DFT results

Ni2Ir (Cmcm) by DFT-r2SCAN => formation energy 0.03 eV per atom
Ca4BiBr5 (Cmmm) by r2SCAN+rVV10 => formation energy -1.96 eV per atom